Simulation summary

With r2SCAN meta-GGA, we obtain for missing O atom with Cl added, near the boundary of amorphous SiO2 on amorphous InGaZnO4 (model 2) (1.7 Å into the amorphous SiO2 from interface 1) (remark: one site in one model; includes a wider rearrangement of the stack; a nearby site is lower; a lower state of another sort isn't counted; not checked against measurements) a reaction energy for defect passivation using Cl2 molecules as source or sink of atoms, Fermi level at the middle of the amorphous InGaZnO4 band gap (exothermic negative) of -2.53 eV and a defect passivation energy using HCl precursor, 1/2 H2 released, mid-gap Fermi level of amorphous InGaZnO4 (negative = energy released) of -1.56 eV.